Simulation summary

Formula, Symmetry, Case, Theory, Remark, Formation energy E_f [eV]
Sc2C, R-3m, "neutral Sc vacancy, 36-atom cell, Sc-rich", HSE06, doubtful: it includes the strain energy of another functional's geometry, 4.60
K3ZrNb2O9, P-3m1, "neutral Zr interstitial, 30-atom cell, from the pure elements", HSE06, doubtful: it includes the strain energy of another functional's geometry, -4.45
ordered In0.4Ga0.6P0.2As0.8, Cm, "neutral gallium vacancy (next to 2 As and 2 P), 30-atom cell, from the pure elements", PBEsol, doubtful, 3.33
Ga6P3As2Sb, Pm, "neutral gallium vacancy (site 3 of 6), 24-atom cell, from the pure elements", PBEsol+D3, doubtful: it includes the strain energy of another functional's geometry, 2.77
Zn7S2Te5, R3m, "neutral Te-on-Zn antisite (site 7 of 7), 42-atom cell, from the pure elements", BEEF-vdW, doubtful: it includes the strain energy of another functional's geometry, 2.27
Mg6VCrO8, P4/mmm, "neutral Mg vacancy (site 1 of 3), 32-atom cell, from the pure elements", HSE06, doubtful: it includes the strain energy of another functional's geometry, 1.78
Ba3NiSb2O9, P-3m1, "neutral O vacancy (next to 1 Ni and 1 Sb), 30-atom cell, from the pure elements", r²SCAN+rVV10, doubtful: it includes the strain energy of another functional's geometry, 3.42
Li2CaThTe4, P2/m, "neutral lithium vacancy (site 2 of 2), 32-atom cell, from the pure elements", r²SCAN+SOC, doubtful: it includes the strain energy of another functional's geometry, 2.74